Calculated properties

wurtzite AlN (space group P63mc), Ge on Al's site next to a vacancy of Al, charge 0, spin 1, about C1 symmetry, nucleus: Al with 4 N at 1.87 to 1.92 Å, 4.59 Å from the atom with the most spin by DFT-HSE06 (remark: the isotropic part lacks core polarization) -> isotropic ²⁷Al HFCC -13.8 MHz, ²⁷Al anisotropic hyperfine constant b (A∥ = a + 2b) 0.45 MHz
α-aluminium oxide (space group R3̄c), complex formed by Al-site Hf and Al-site Ge (HfAl–GeAl), charge +1, spin 1/2, about C3 symmetry, nucleus: Al with 6 O at 1.81 to 2.03 Å, 3.77 Å from the atom with the most spin, mean of 3 alike by DFT-HSE06 (remark: this charge is never the stable one; the isotropic part lacks core polarization) -> isotropic ²⁷Al HFCC 7.61 MHz, ²⁷Al anisotropic hyperfine constant b (A∥ = a + 2b) 0.90 MHz